Calculated properties

When Hf3Ni2Cu3 [P-62m] is calculated with r²SCAN, the shear modulus G is 53.6 GPa, the Young's modulus (Y) is 143 GPa, the Poisson ratio (ν) is 0.34, the density ρ is 11.4 g cm⁻³, the bulk modulus −V(∂P/∂V) is 147 GPa and the Ranganathan–Ostoja-Starzewski anisotropy index is 0.13. We ran r2SCAN+U on LiNiScF6 [P42nm] and found that its electron effective mass m_n* (density of states) is 3.9 mₑ, its effective density of states for electrons at T = 300 K is 1.9e+20 cm⁻³, its energy separation to the next conduction band of the same spin is 0.00 eV, its separation between the spin-up and spin-down conduction band minima is 0.80 eV, its effective mass of a hole (m*_h) is 31 mₑ and its m*_DOS,h is 18 mₑ. We ran r2SCAN+rVV10 on SiH2S [Pmmn] and found that its mean Bader effective charge Q_B of Si is 2.73 e, its mean Bader effective charge Q_B of H is -0.67 e and its mean Bader effective charge Q_B of S is -1.39 e. When YZn [Pnma] is calculated with r²SCAN, the density of electronic states at ε_F is 0.64 per eV per atom. When Zn2Ga5Al4 [P-1] is calculated with r²SCAN, the density of electronic states at ε_F is 0.35 per eV per atom. When YPtIn [P-62m] is calculated with r²SCAN, the bare Drude plasma energy is 3.94 eV, the lowest of the three principal unscreened plasma energies is 3.18 eV, the lowest plasmon frequency is 13.93 eV, the solar absorptivity of the opaque material is 46 %, the daylight transmission at 10 nm thickness is 25 % and the energy width ΔE of the hyperbolic window is 0.00 eV. We ran r2SCAN+rVV10 on Ba4Bi2O [P21/m] and found that its shear modulus G is 14.3 GPa, its Young's modulus (Y) is 35.5 GPa, its Poisson ratio (ν) is 0.24, its density ρ is 5.99 g cm⁻³, its bulk modulus −V(∂P/∂V) is 20.8 GPa and its Ranganathan–Ostoja-Starzewski anisotropy index is 1.8. When Ag3PbF7 [Cm] is calculated with r²SCAN, the theoretical band gap is 0.4 eV. When NbFeB4 [P6/mmm] is calculated with r²SCAN, the Drude plasma frequency is 3.09 eV, the rms Fermi velocity ⟨v_F²⟩^(1/2) is 3.26 ×10⁵ m/s, the product of resistivity and mean free path is 17.8 ×10⁻¹⁶ Ω m², the ω_p,min is 3.02 eV, the largest intraband plasma frequency is 3.21 eV and the ρ × λ (best axis) is 16.1 ×10⁻¹⁶ Ω m². When CmFeC2 [Amm2] is calculated with r²SCAN, the energy of formation including the spin-orbit interaction is -0.150 eV/atom and the density of states at the Fermi energy including spin-orbit interaction is 0.11 per eV per atom. When Ti2BiS [R-3m] is calculated with r²SCAN, the small-sphere absorption in water over the 400–700 nm range is 14 μm²/μm³ and the small-sphere absorption in water over the 700–1350 nm range is 4.4 μm²/μm³. When FrKAt2 [R-3m] is calculated with r2SCAN+rVV10, the effective mass of electrons in the (001) plane is 0.28 mₑ and the electron m* (∥ c) is 0.27 mₑ.